Calculated properties

formula  space group  theory  result
NiZrCl6  Pnn2  r²SCAN+U  theoretical density 3.19 g cm⁻³
LuHfTaO6  Cc  DFT-HSE06  calculated E_g (direct) 5.82 eV; theoretical density 10.00 g cm⁻³; energy above the convex hull of competing phases 24 meV atom⁻¹
HgThF6  P21/m  DFT-r2SCAN  magnetic moment 0.00 μ_B/atom
K3Fe2O4Cl  C222  DFT-PBE  largest atomic magnetic moment 3.16 μB; spontaneous magnetization 0.00 T; Fermi-level spin polarization magnitude 0.0 %; min(E_non-FM) − E_FM -547 meV per magnetic atom
CdGaAlTe4  I-4  r²SCAN+rVV10  theoretical density 5.32 g cm⁻³; energy above the convex hull of competing phases 0 meV atom⁻¹; cohesive energy E_c 3.09 eV per atom
BaCd2P2  P-3m1  r²SCAN+rVV10  average volume per atom 25.3 Å3/atom
YRhAs  P-62m  DFT-PBE  E_f -1.12 eV per atom
BaSrBe4P4  P4/mmm  DFT-r2SCAN  average volume per atom 17.5 Å3/atom
La3Pd4Zn4  Immm  DFT-r2SCAN  theoretical density 8.14 g cm⁻³; energy above the convex hull of competing phases -11 meV atom⁻¹; cohesive energy E_c 3.82 eV per atom; DOS(E_F) 0.49 per eV per atom
Mg4CdS5  I-4  DD-RSH-CAM with spin-orbit coupling  calculated band-gap energy 4.97 eV
La2OS2  P21/c  DFT-r2SCAN  magnetic moment 0.00 μ_B/atom
LiBa3  Pm-3m  DFT-r2SCAN  E_f 0.09 eV per atom